Calculated properties

Calculations on MnFe₃Al₆ [Amm2, orthorhombic] with r²SCAN (remark: doubtful) yield a net magnetic moment μ of 0.44 μB per atom.

With vdW-DF3-opt2, we obtain for WCdAl₂ [I4/mmm, tetragonal] a cell volume per atom of 16.3 Å^3/atom.